Compound, Case, Functional, Closest-contact distance between adsorbate H and surface S atoms not bonded to each other [Å], Largest Δd(Zr-C) on adsorption [Å], Largest Δd(Zr-N) on adsorption [Å]
ZrCp(NMe2)3 adsorbed on a free monolayer of WS2, associative (non-dissociative) adsorption at 0.72 nm⁻², r²SCAN+rVV10, 2.76, -0.049, 0.026